Calculated properties

| compound | symmetry | case | theory | remark | specific surface energy [J m-2] |
|---|---|---|---|---|---|
| tetragonal Ge2Ni2Pr(103) slab | I4/mmm | spin polarisation off | r²SCAN | - | 1.15 |
| orthorhombic CNY4(211) slab | Imma | - | r²SCAN+rVV10 | - | 1.36 |
| cubic Rb3S3Sb(201) slab | P213 | - | r²SCAN | perhaps lowered by a distortion | 0.25 |
| rhombohedral F6MgRb4(12-32) slab | R-3c | - | r²SCAN+rVV10 | - | 0.46 |
| CoSbSe | P2/m | (100) surface | r²SCAN | - | 0.57 |
| rhombohedral Fe2Mn3(10-17) slab | R-3m | - | r²SCAN | - | 1.72 |
| Zn8GaSi7Sb16 | I-4 | (103) surface | r²SCAN | - | 0.67 |
| trigonal Au6Ca2Sb(0001) slab | P-3 | same facet, different termination | r²SCAN | - | 0.60 |
| SrGa4 | I4/mmm | (100) surface | r²SCAN | - | 0.75 |
| Zr2Zn2In | Cmmm | (150) surface | r²SCAN | - | 1.67 |
| Fe2VAl | Fm-3m | (110) surface, no spin | GGA-PBEsol | - | 3.18 |
| ZrVW | Imma | (112) surface | r²SCAN | - | 2.59 |